Calculated properties

At the r2SCAN-D4/SMD//B3LYP-D4 level, the aqueous oxidation of the Si-Si bond of Si(SiH3)F2-SiH3 (a cluster model of silicon) by HO2⁻ (2 further explicit waters, etchant at 1 mol/L, multistep oxidation) (remark: this method missed its lab check) shows a Gibbs energy barrier at 25 °C (largest rise from the reactants or any minimum reached first) of 23.3 kJ/mol and a log10 of the Eyring rate per bond in s⁻¹ (25 °C, 1 mol/L of etchant) of 8.7. At the r2SCAN+rVV10 on rev-vdW-DF2 geometries level, an ordered monolayer of the carboxylic acid C13H26O2 (R-COOH → RCOO* + H*, R = dodecyl, H* on a surface anion) on bare Ga2O3(010) in its β phase (grafting density 2.91 molecules/nm², 2 per simulation cell) (remark: not checked against measurements; the uncoated surface has a lower, rebuilt form) shows a reaction energy per molecule (from the uncoated surface and the gas, negative if favourable) of -3.74 eV. At the binary-encounter-Bethe (BEB) theory on Hartree-Fock orbitals with an ωB97M-V threshold level, gaseous HF (name: hydrogen fluoride) (remark: this method missed its lab check) shows a peak total electron-impact ionization cross section of 1.69 Å². According to DD-RSH-CAM, a fluorine-on-selenium substitution in tetragonal Mg1 Se2 Zn1 (P-4m2, No. 115) (ordered alloy) (remark: this method missed its lab check) has a highest stable charge of 1 e and a lowest stable charge of -1 e. At the rev-vdW-DF2 level, a 3-atom Sn cluster on Si(100)-(2×1), with one H on each dimer atom (lowest form found, unreacted with the surface) (remark: the same calculation in r2SCAN+rVV10 missed its lab check; the intact adatom is only metastable; rests on an intact structure that is metastable against reacting with the surface; the heaped form may be barely stable, or a saddle) shows a binding energy per atom against isolated adatoms (positive if bound) of 1.04 eV and an energy to detach one atom as an isolated adatom of 1.49 eV. According to a mean-field microkinetic model on optB88-vdW//rev-vdW-DF2 (worse than guessing on published processes), TiSi2 grown by thermal ALD on Si/Ti-terminated C54 TiSi2(131) (axes a < b < c) with a Ti(CH3CH(CH3)O)4 → SiH3Cl cycle (doses: 10 Pa for 2 s then 100 Pa for 10 s, with 5 s purges) (remark: this model missed its lab check; growth from the precursor alone may be false; the model has no sink for the precursor's carbon, so any that stays limits growth; saturation is unsure, as dense layers rebuild the surface; no growth of TiSi2, with solid SiC favoured; that may be false, as this functional puts deposition too far uphill) has a net Si growth per cycle (400 °C) of 0.00 atoms/nm² and a net Ti growth per cycle (400 °C) of 0.00 atoms/nm². At the rev-vdW-DF2 level, the band of the Si-O stretch of OH bonded to Si (the lower in wavenumber of 2 such; one mode per cell) at the reacting site after the step O-SiMe3* + ZrCp(NMe2)3 → O-Zr(C5H5)(NMe2)2* + SiMe3(NMe2) (earlier: SiMe3(NMe2) binds at O-H and loses NMe2 as HNMe2) on Q³ α-cristobalite SiO2(101) surface (4.9 SiOH nm⁻²) (in-plane cell area of 1.6 nm²) (remark: such values missed their lab check in r2SCAN+rVV10; the product may have lower forms) shows a harmonic wavenumber of 876 cm-1. According to HSE06 hybrid DFT, a palladium-on-lithium substitution in ferroelectric LiTaO3 (remark: a charge may not be stable) has an emission width at 300 K (electron capture at charge +2) of 0.80 eV. At the HSE06 hybrid DFT level, a Si dangling bond (backed by three Si, a centre of the Pb family) near the interface of SiO2 on Si(001), model 3 (0.9 Å into the Si from interface 1, total charge 0, reaction: Si-F → bare Si + F in a nearby bond) (remark: one path at one site in one model; not checked against measurements) shows a reaction energy (final less initial state) of 1.79 eV. According to r2SCAN meta-GGA, ZnTe (F-43m) with Al on 6.25% of the Zn sites (1.1×10²¹ cm⁻³) (periodic array of neutral dopants, at the undoped r2SCAN+rVV10 lattice, no spin-orbit coupling) (remark: not checked against measurements) has a dopant scattering potential for electrons (rms matrix element times cell volume, between states 1.03 Å⁻¹ apart and 0.39 eV from the band edge) of 32 eV Å³. According to r2SCAN meta-GGA, a Ga atom (bonded to 4 O; 3.51 Å from the defect) at an O vacancy holding one H (charge +1; as H on metal; the missing O was bonded to 3 Ga; nearest metals Ga at 1.6 Å, Ga at 2.7 Å, Ga at 3.2 Å, Ga at 3.4 Å and Zn at 3.4 Å) in amorphous Ga-Zn oxide (Ga:Zn = 2:1) (remark: not checked against measurements; a learned potential made the glass; without the cell's charged background, about 0.2 eV higher per unit of positive charge; with the core hole its sign may differ) has an initial-state Ga 1s binding-energy shift (relative to its element's mean in the defect-free film) of 0.01 eV and an initial-state Ga 1s binding-energy shift (relative to the same atom without the defect) of 0.07 eV. According to HSE06 on r2SCAN geometries, wz-CdSe (P6_3mc) with 2.78% Br substitution on the Se sublattice, 4.9×10²⁰ cm⁻³ (periodic doping, neutral charge state, lattice vectors held at pristine r2SCAN+rVV10 values, SOC off) (remark: not checked against measurements) has a Fermi level above the conduction band edge of 1.106 eV. According to B3LYP-D4/C-PCM, the 1st TS of Ti-O scission in TiO2 wet etching (etchant H3PO4, water solvent, cluster model Ti(OH)3-OTi(OH)3) (1 further explicit water, etchant at 1 mol/L, a path on which the metal first binds the new group; at this point: Ti-O forms) has a Ti-O distance (bond to the leaving group) of 1.825 Å, a magnitude of the imaginary frequency of 85 cm-1, a Ti-O distance (forming bond) of 2.891 Å and an angle between the forming bond and the bond to the leaving group of 80 degrees. At the HSE06 on r2SCAN geometries level, Ni_i in a-C:H with 36 at.% H (charge state q = 0, lowest-energy site per supercell, averaged over supercells) (remark: not checked against measurements; the glass is a bond-switching model) shows a solution energy (against a free Ni atom) of -2.51 eV. At the rev-vdW-DF2 level, CF2C(O)CHC(CF)O* → CC(O)CHC(CF2)O* + F* on Al/Cu-terminated θ-CuAl2(101) (remark: not checked against measurements) shows a reaction energy (each species adsorbed separately) of -2.23 eV. According to rev-vdW-DF2, the band of the C-H stretch of CH3 bonded to N (the 3rd highest in wavenumber of 4 such; 3 modes per cell) at the reacting site after the step Ti(NMe2)4 → Ti(NMe2)3* + NMe2* on pristine Ru(0001) slab (in-plane cell area of 1.0 nm²) (remark: the product may have lower forms) has a mean length of the stretching bonds of 1.116 Å. According to ωB97M-V//ωB97X-D3(BJ), gaseous Ru(CO)(tBu-dad) (name: carbonyl(1,4-di-tert-butyl-1,4-diazabutadiene)ruthenium) (remark: not checked against measurements) has an anion vertical detachment energy of 1.44 eV. At the DFT (PBEsol) level, the antipolar Pbca phase of Hf0.75Zr0.25O2 with Ba substituted on 6.25% of the cation sites and 3.12% of the O sites vacant for charge compensation (zero stress, one Hf23Zr7Ba2O62 special quasirandom structure (SQS)) (remark: not checked against measurements) shows a shortest edge of the pseudocubic cell of 4.998 Å, a middle edge of the pseudocubic cell of 5.113 Å and a longest edge of the pseudocubic cell of 5.271 Å. At the r2SCAN meta-GGA level, (N2)_i in amorphous In–Ga–Zn–O (In:Ga:Zn = 1:4:1) (remark: a learned potential made the glass; not checked against measurements; a lower hop is often missed; one hop doesn't show how mobile it is; the sites that gave a value needn't be typical) shows a standard deviation over sites beside voids of the lowest single-hop barrier (charge 0, N2 moves to another place) of 0.72 eV. At the optB88-vdW on rev-vdW-DF2 geometries level, an ordered monolayer of the phosphonic acid C6H6F9O3P (R-PO(OH)2 → RPO3H* + ½ H2, R = 1H,1H,2H,2H-perfluorohexyl) on pristine (0001) facet of Co (grafting density 3.81 molecules/nm², 2 per simulation cell) (remark: this kind of calculation missed its lab check; such changes were mostly too negative; noisy by about 0.05 eV) shows a change in work function on coating of -0.26 eV. At the r2SCAN meta-GGA level, carbon on the silicon site neighboring carbon on the silicon site in 4H-SiC (P6_3mc, No. 186) (4H polytype, charge +1, C1 symmetry, local vibrational mode: the 2nd highest of 5) (remark: may lie within the host's longitudinal optical band) shows an isotope shift of the harmonic wavenumber (¹³C in place of ¹²C at both of the defect's C) of -18.5 cm-1. At the ωB97M-V/SMD//B3LYP-D4 level, the first intermediate in the aqueous oxidation of the Si-Si bond of Si(OH)2-Si on an edge of a ten-atom cage cut from silicon and capped with H, as on a (100) face (a cluster model of silicon) by H2O2 with HCl (3 further explicit waters, etchant at 1 mol/L, its parts already together, multistep oxidation; at this point: adduct) shows a Si-Si Wiberg bond order (bond to the leaving group) of 0.89, an intrinsic atomic orbital charge on the central Si of 1.08 e and an intrinsic atomic orbital charge on the leaving Si of -0.01 e. According to optB88-vdW//rev-vdW-DF2, Co(CO)3(NO)* → Co(CO)2(NO)* + CO* on the (110) face of CoAl, Al/Co-terminated, with 2.2 CH3CH(CH2)CH3 nm⁻² preadsorbed (in-plane cell area 0.91 nm²) (remark: the same calculation in rev-vdW-DF2 missed its lab check on clean surfaces' barriers; the saddle is mainly another motion than the bond's breaking; the clean surface's value is doubtful; it binds differently on the clean surface) has an energy of the transition state less that on the clean surface, both relative to the gas of -0.30 eV. According to DFT-LDA, magnesium and tungsten co-doped tetragonal-phase ZrO2 (P42/nmc), at 6.25% and 6.25% of cation sites, respectively (zero stress, one Zr28Mg2W2O64 special quasirandom structure (SQS)) (remark: the same calculation in r2SCAN+rVV10 missed its lab check; the tetragonal cell is distorted, and is tetragonal only on average) has an energy relative to the polar Pca21 phase of 9.7 meV per formula unit. At the LAK on r2SCAN geometries level, an In atom (bonded to 5 O; to 6 O without the defect; 3.14 Å from the defect) at interstitial H (charge -1; as H on metal; nearest metals Zn at 1.7 Å, Zn at 1.9 Å, In at 2.3 Å, Zn at 2.5 Å and Zn at 3.1 Å) in amorphous In-Ga-Zn oxide (In:Ga:Zn = 5:1:6) (remark: such values missed their lab check, which had only other elements; a learned potential made the glass; usually not the lowest form at this charge; includes a lasting rearrangement of the glass) shows a quadrupole coupling C_Q of ¹¹⁵In of 190 MHz. At the DFT (PBEsol) level, the band of the antisymmetric Ir-O stretch of O bonded to two Ir and Ru (one mode per cell) at the reacting site after the step RuCp2 → Ru(C5H5)* + C5H5* on Ir(111)-(2×2)-O (fcc hollow, 1/4 ML) (in-plane cell area of 1.0 nm²) (remark: the product may have lower forms) shows a mean length of the stretching bonds of 2.097 Å. According to DD-PBE0 on HSE06 geometries, a titanium-on-boron substitution in zinc-blende BN (charge 0, spin 1/2, about D2d symmetry, nucleus: B with 4 N at 1.56 to 1.57 Å, 3.61 Å from the atom with the most spin, mean of 4 alike) has an isotropic ¹¹B hyperfine coupling a of 0.14 MHz, an axial ¹¹B hyperfine coupling b (A∥ = a + 2b) of 0.59 MHz, a quadrupole coupling eQVzz/h of ¹¹B of -0.05 MHz and a net spin on the atom (in its Voronoi cell) of 0.000 electrons. According to r2SCAN meta-GGA, oxygen vacancy in amorphous Ga–Sn–O (Ga:Sn = 1:1) (average over sites) (remark: a learned potential made the glass; not checked against measurements) has a lowest single-hop barrier (charge +2, the vacancy moves) of 0.69 eV. At the HSE06 + transition-state theory with a kT/h prefactor level, an O vacancy near the interface of amorphous La2O3 on amorphous SiO2 (1.2 Å into the amorphous SiO2 from interface 1, total charge 0, reaction: Si-Si + H2O → Si-OH + H-Si) (remark: one path at one site in one model; a route with other bond changes is lower; not checked against measurements) shows a log10 of the zero-point-corrected reverse rate per second (at 125 °C) of -25.8 and a log10 of the zero-point-corrected reverse rate per second (at 400 °C) of -9.7. At the ωB97M-V//r2SCAN+rVV10 level, the reaction YCl3(CH3CN)* + 3 H* (on O) → Y vacancy holding 3 H + YCl3(CH3CN)(g) at a top Y atom (originally bonded to 5 O) on bare (111) facet of bixbyite-structured Y2O3 (surface area of 1.94 nm² per cell) (remark: not checked against measurements; a state may be metastable) shows a desorption energy of the etch product of 6.91 eV. At the harmonic transition-state theory on r2SCAN+rVV10//rev-vdW-DF2 level, the reaction AlH(CH3)2* → Al(CH3)2* + H* on Al-terminated γ-TiAl(110) precovered with 4.4 N(CH3)2 per nm² (in-plane cell area 1.37 nm²) (remark: the same calculation in rev-vdW-DF2 missed its lab check on clean surfaces' barriers; the layer rearranges into a higher form than its reference, and a lower one may exist; an adsorbed state may be short-lived; the slab's lower magnetic state isn't used) shows a log10 of the forward rate constant in s⁻¹ (200 °C) of 13.0, a log10 of the forward rate constant in s⁻¹ (300 °C) of 13.1 and a log10 of the forward rate constant in s⁻¹ (400 °C) of 13.1. According to PBEsol on r2SCAN+rVV10 geometries, a short-circuited Pt(110)/HfO2(100)/Pt(110) capacitor with a tetragonal (P42/nmc) film (8-cation-layer film on the polar-phase lattice, indexed pseudocubically, 4-fold axis in the plane parallel to the polar phase's long axis, fcc Pt coherently strained to the film, sharp interfaces, monodomain) (remark: not checked against measurements; the electrode is strained by up to 6.2%; the film didn't stay uniform, so its phase and any polarization are only the starting ones; an electrode reconstructed; an electrode reconstructed in the reference capacitor) has an energy relative to the same capacitor with a polar film of 54 meV per formula unit.